DFT results

| formula | space group | system | method | remark | result |
|---|---|---|---|---|---|
| InGaZnO4 (R3m) with W on 6.25% of the In sites (7.7×10²⁰ cm⁻³) | - | crystal with Ga and Zn in separate layers, periodic array of neutral dopants, at the undoped r2SCAN lattice, site symmetry 3m, no spin-orbit coupling | TASK on r2SCAN geometries | not checked against measurements; dopant states pin the Fermi level, so the carrier count is an estimate | impurity potential seen by electrons 1.09 eV from EC at a crystal momentum transfer of 0.60 Å⁻¹ (rms matrix element × V_cell) 70 eV Å³ |
| Ru2Si | Pnma | - | rev-vdW-DF2 | - | minimum Ru-Ru distance 2.703 Å; d_min(Ru-Si) 2.451 Å; minimum Si-Si distance 3.265 Å |
| Ta2Si | I4/mcm | Ta on Si's site paired with interstitial Si, lowest such form found | r2SCAN + dilute-defect thermodynamics with r2SCAN vibrations | not checked against measurements | log10 of the equilibrium defect site fraction (per lattice site) at 400 °C, on-stoichiometry -52.4; log10 ceq (per lattice site) at 400 °C, Si-rich by 0.2 at.% -57.8; log10 ceq (per lattice site) at 400 °C, Ta-rich by 0.2 at.% -45.0 |
| Cu2O(100) with a bridging OH density of 5.6 nm⁻², as a model of the native oxide on Cu | - | reaction [C2H5O]* + Ru(tmm)(CO)3 → [C2H5O]Ru(tmm)(CO)2* + CO (Ru(tmm)(CO)3 = tricarbonyl(trimethylenemethane)ruthenium) at a full inhibitor layer of ethanol (bound by EtOH + OH* → C2H5O* + H2O; 5.6 per nm²), slab cell with a surface area of 1.43 nm² | r2SCAN+rVV10 | not checked against measurements; from a constrained structure, not a true saddle | transition-state energy relative to the separated reactants 3.44 eV; ΔE‡ (from the adsorbed state) 3.84 eV |
| a-HfO2 with 6.7 F/nm² | - | reaction Hf* + 4 F* + 2 Zn(C2H5)2(g) → Hf vacancy + HfF2(C2H5)2(g) + 2 ZnF(C2H5)(g) at a top Hf atom (originally bonded to 5 F and 1 O), A = 1.19 nm² per surface cell | RPBE//r2SCAN+rVV10 | r2SCAN+rVV10 missed its lab check on which materials etch; one patch of a glass that a learned potential made; the surface is metastable, as it has a lower form | net reaction energy per atom removed 3.78 eV |
| InGaZnO4 in the amorphous phase | - | Ga atom (with a share of the trapped electrons; neighbours O at 1.82, 1.95 and 1.95 Å; nearest metal Zn at 2.81 Å; 1.39 Å from the defect) at an O vacancy (charge 0; the missing O was bonded to 2 In, 1 Ga and 1 Zn; nearest metals Ga at 1.4 Å, In at 2.0 Å, Zn at 2.5 Å, In at 2.7 Å and Zn at 3.2 Å) | LAK on r2SCAN geometries | such values missed their lab check; a learned potential made the glass | quadrupole interaction constant C_Q of the ⁷¹Ga nucleus -21.8 MHz; quadrupolar asymmetry 0.17 |
| F on O's site in amorphous In-Ga-Zn oxide (In:Ga:Zn = 5:1:3) | - | at an O site originally bonded to Ga at 1.88 Å, In at 2.16 Å, In at 2.18 Å, In at 2.23 Å, Fermi level at the conduction band minimum, against ½F2 and ½O2 | HSE06 | a learned potential made the glass; not checked against measurements; one site in one model; includes a lasting rearrangement of the glass | energy required to form the defect in charge state -1 0.57 eV |
| asymmetric 52.2° grain boundary (5 -11 3)/(-5 -9 7) (Σ31) in fcc Ir | - | - | RPBE | not checked against measurements | γGB 1.45 J/m² |
| RuCl(CO)3 adsorbed on Ru/Si-terminated CsCl-type RuSi(110) | - | - | RPBE//rev-vdW-DF2 | the same calculation in rev-vdW-DF2 missed its lab check; some starts fell apart, so it may be short-lived | formation energy with Ru(s), CH4(g), H2O(g), HCl(g) and H2(g) as reference species 5.00 eV |
| the gas-phase dissociative ionization e⁻ + SF3Cl → SF3⁺ + Cl + 2 e⁻ | - | - | PBE0-D3(BJ)//ωB97X-D3(BJ) | not checked against measurements | Eth (thermochemical, 0 K) 10.79 eV |
| pristine copper (111) substrate | - | surface Cu atom (bonded to 9 Cu, and to N of the adsorbate; 0.1 Å above the adsorbate-free surface's top heavy atom; one of 3 alike) beside reacted FNO (split into F (on Cu) and NO (on Cu)), θ = 1.14 nm⁻² | r2SCAN on r2SCAN+rVV10 geometries | other products may be lower | ground-state partial charge on Cu from Bader analysis 0.16 e; Bader charge of Cu with the core hole (hole charge included) 0.62 e; range of initial-state Cu 2p3/2 core-level shifts among like atoms (max − min) 0.06 eV |
| methylated amorphous SiO2 with 2.8 Si-CH3/nm² and 1.4 OH/nm² (model of SiOCH) | - | reaction O-H* + Hf(MeCp)2Me2 → O-Hf(MeCp)Me2* + MeCpH (Hf(MeCp)2Me2 = dimethylbis(methylcyclopentadienyl)hafnium), slab cell with a surface area of 1.45 nm² | HSE06-D3(BJ)//r2SCAN+rVV10 | r2SCAN+rVV10 missed its lab check on barriers; one patch of a glass that a learned potential made; the slab may have a lower form | ΔE‡ (from the adsorbed state) 1.39 eV; transition-state energy relative to the separated reactants 0.44 eV |
| regular Si-O bond near the interface of HfO2/SiO2 on Si0.75Ge0.25(001) strained to Si | - | 0.5 Å into the amorphous SiO2 from interface 1, the upper (001) face of Si0.75Ge0.25 against SiO2, total charge 0, reaction: Si-O + H2O → Si-OH + H-O | RPBE + transition-state theory with a kT/h prefactor | one path at one site in one model; not checked against measurements | log₁₀ of the forward reaction rate (s⁻¹) including zero-point energy at 125 °C -19.7; log₁₀ of the forward reaction rate (s⁻¹) including zero-point energy at 400 °C -6.1 |
| amorphous In-Ga-Zn oxide (In:Ga:Zn = 1:2:1) | - | O atom (bonded to 2 In and 2 Ga; 3.87 Å from the defect) at interstitial H (charge +1; as a hydroxyl; nearest metals Ga at 2.5 Å, Ga at 2.5 Å, In at 2.6 Å, Ga at 2.9 Å and Ga at 3.3 Å) | r2SCAN | such values missed their lab check; a learned potential made the glass | ¹⁷O QCC (C_Q) 3.09 MHz; quadrupolar asymmetry 0.09 |
| bare CoSi2(111), ending in a Si-Co-Si trilayer | - | surface Co atom (bonded to 7 Si, and to Mo of the adsorbate; 0.2 Å below the adsorbate-free surface's top heavy atom) beside reacted MoF6 (split into F4Mo (on Co and Si) and 2 × F (on Si)), coverage 0.91 per nm² | r2SCAN ΔSCF on r2SCAN+rVV10 geometries | its lab check passed, but had no case like this; its calibration, in a metal, may not carry over; other products may be lower | EB(Co 2p3/2) (EF = 0, calibrated to one experimental line) 779.11 eV |
| dissociation of adsorbed CH2CH into adsorbed C2H2 and H on Ru(0001) | - | - | r2SCAN+rVV10//rev-vdW-DF2 | not checked against measurements | reaction energy with each species adsorbed separately -0.59 eV |